DFT results

cubic aluminum arsenide, (Be_Al + H_i) complex, charge 0, atom: As with 1 Be at 2.23 Å and 3 Al at 2.46 Å, 2.2 Å from the defect by r²SCAN => net Bader charge on As in the ground state -2.02 e, change in As Bader charge relative to the perfect crystal -0.03 e
ZB gallium arsenide, (Be_Ga + S_As) complex, charge 0 by r²SCAN => mean QTAIM charge q(As) of 3 atoms 2.9 Å from the centre of the defect -0.92 e, mean QTAIM charge q(Ga) of 3 atoms 3.1 Å from the centre of the defect 0.75 e, mean QTAIM charge q(Ga) of 6 atoms 4.1 Å from the centre of the defect 0.66 e, mean QTAIM charge q(Ga) of 2 atoms 5.0 Å from the centre of the defect 0.67 e, mean QTAIM charge q(As) of 2 atoms 5.0 Å from the centre of the defect -0.67 e